[r2SCAN + spin-orbit coupling] Rb4AuHCl2 (P2/m): valence spin splitting = 0.00 meV, valence spin splitting coefficient α = 0.00 eV Å, conduction spin splitting = 0.00 meV, conduction spin splitting coefficient α = 0.00 eV Å
[r2SCAN + spin-orbit coupling] Sn2TeSe6 (C2/m): valence spin splitting = 0.00 meV, valence spin splitting coefficient α = 0.00 eV Å, conduction spin splitting = 0.00 meV, conduction spin splitting coefficient α = 0.00 eV Å
[r2SCAN + spin-orbit coupling] Cs2ZnOs(CN)6 (Fm-3m): valence spin splitting = 0.00 meV, valence spin splitting coefficient α = 0.00 eV Å, conduction spin splitting = 0.00 meV, conduction spin splitting coefficient α = 0.00 eV Å
[r2SCAN + spin-orbit coupling] AgGaTe2 (P21/c): valence spin splitting = 0.00 meV, valence spin splitting coefficient α = 0.00 eV Å, conduction spin splitting = 0.00 meV, conduction spin splitting coefficient α = 0.00 eV Å